Simulation summary

HgCdIn6Ge6Sb2O28 (C2/m); r2SCAN; total magnetic moment per atom: 0.00 μ_B/atom
AcAl₂ (112) (I4₁/amd); r2SCAN; work function: 3.50 eV
chalcopyrite GaAlN₂; an optimally tuned hybrid with spin-orbit coupling; calculated energy band gap: 4.83 eV
SrHf20Se12 (R-3m); r2SCAN; total magnetic moment per atom: 0.00 μ_B/atom
MgAuGa (100) (Pnma); r2SCAN; work function: 3.57 eV
BeTiN₂ (101̄0) (P6₃mc); r2SCAN; surface energy: 1.27 J/m^2
Al2MoO6 (P42/mnm); r2SCAN; total magnetic moment per atom: 0.00 μ_B/atom
WMoCo₂B₂ (112) (Pmn2₁), nonmagnetic calculation; r2SCAN; surface energy: 3.41 J/m^2
BaPt (Fm3̄m); HSE06; calculated energy band gap: 0.44 eV
RbScF₄ (Cmc2₁); r2SCAN; average volume per atom: 17.4 A^3/atom
La3InO6 (R-3), (12-32) surface; r2SCAN; surface energy: 1.03 J/m^2
ZnHfTa₂O₈ (010) (C2/c), against: SiC; HSE06, as a correction to r2SCAN; ionization energy (HSE06): 8.41 eV; HSE06 electron affinity: 2.72 eV
PtSc6Cl10 (P-1); r2SCAN+rVV10; average volume per atom: 23.4 A^3/atom
Cr₂V₄N₇ (P6̄m2); r2SCAN; D_calc: 6.26 g cm⁻³; E_compound − E_competing phases: 116 meV atom⁻¹; cohesive energy (E_coh): 5.54 eV/atom; DOS(EF): 0.15 per eV per atom
Cu2Ni3Mo2O10 (R-3m); r2SCAN+U; average volume per atom: 14.8 A^3/atom
GdSnI₈O₂₃Cl (P1); r2SCAN+rVV10; bulk modulus: 34 GPa